We ran MACE-MPA-0 (machine-learned potential) on Cu3Au-type La₃In (biaxially strained by -2% in the (110) plane) (remark: without LO-TO splitting) and found that its ω_max(Γ) is 97 cm^-1.
When ordered Ge₀.₂₅Si₀.₇₅O₂ (C2/m) (biaxially strained by +0.8% in the (001) plane) is calculated with PBEsol, the calculated direct band gap is 3.565 eV.
We ran optB88-vdW on graphite (carbon) (P6₃/mmc) (under biaxial strain of +1% in the (0001) plane, other dimensions fixed) and found that its lowest Γ-point phonon frequency excluding acoustic modes (imaginary reported as negative) is 65.65 cm^-1.
We ran PBEsol on GeSi₂O₆ (C2) (uniaxial [001] strain of +2.4%) and found that its E_strained − E_unstrained is 1.802 meV atom⁻¹ and its σ_uniaxial (tensile > 0) is 2.116 GPa.
When Sr₃MnRuO₆ (R3̄c) is calculated with PBE+U, the magnetic moment is 0.27 μB/atom.
When cadmium ferrite (I4₁/amd) (biaxially strained by -2% in the (001) plane) is calculated with PBEsol, the mean atomic volume is 11.4 Å³/atom.
We ran PBEsol on LiNbO3-type ZnGeO3 (R3c) (+2% biaxial strain in the (0001) plane) and found that its a-axis length is 5.135 angstrom, its length of lattice vector c is 12.90 angstrom, its mass density is 6.291 g/cm^3, its mean nearest-neighbor separation is 1.920 angstrom, its distance from oxygen to the closest atom in its first coordination shell is 1.898 angstrom and its maximum distance from O to its first-shell neighbors is 2.005 angstrom.
We ran PBEsol on NaCl-type tin selenide and found that its a-axis length is 5.938 angstrom, its mass density is 6.272 g/cm^3 and its mean nearest-neighbor separation is 2.969 angstrom. As measured, SnSe (Fm-3m) has a = 6.02 Å (cF8). As measured, SnSe (Pnma) has a density of 6.18 g/cm³ (theoretical (fully dense) density).
When ordered Ti₀.₅Zr₀.₅S₂ (P3m1) (uniaxial [112̄0] strain of +1.5%) is calculated with HSE06, the calculated direct band gap is 1.093 eV.
We ran SevenNet-l3i5 (machine-learned potential) on Sr₂RuTaO₆ (P4/mmm) (uniaxial [110] strain of +0.75%) and found that its mean atomic volume is 13.1 Å³/atom.
When LiFeS₂ (C2/m) (biaxially strained by -1.5% in the (001) plane) is calculated with PBEsol, the a-axis length is 5.747 angstrom, the cell parameter along the b axis is 3.332 angstrom, the length of lattice vector c is 5.652 angstrom, the mass density is 3.894 g/cm^3, the mean nearest-neighbor separation is 2.321 angstrom and the distance from sulfur to the closest atom in its first coordination shell is 2.252 angstrom.
We ran vdW-DF on BiCuSeO (P4/nmm) and found that its lowest Γ-point phonon frequency excluding acoustic modes (imaginary reported as negative) is 47.12 cm^-1.